Calculated properties

luzonite Ga0.75Al0.25As (space group P-43m), tantalum interstitial defect (Ta(i)), alloy with ordered site occupancies by DD-RSH-CAM → nearest-neighbour Ta–Ga distance, charge state +2 2.68 angstrom, nearest-neighbour Ta–Ga distance, charge state +1 2.62 angstrom, nearest-neighbour Ta–Ga distance, charge state 0 2.60 angstrom, nearest-neighbour Ta–Ga distance, charge state -1 2.57 angstrom
amorphous gallium zinc oxide with an atomic Ga:Zn ratio of 5:1, O atom (bonded to 2 Ga and 1 Zn; 1.81 Å from the defect) at interstitial H (charge -1; as a hydroxyl; nearest metals Ga at 2.3 Å, Zn at 2.4 Å, Ga at 2.6 Å, Ga at 3.1 Å and Zn at 3.2 Å) by HSE06 on r2SCAN geometries (remark: such values missed their lab check; a learned potential made the glass; metals trap two of the electrons) → ¹⁷O quadrupole coupling constant (C_Q) 4.00 MHz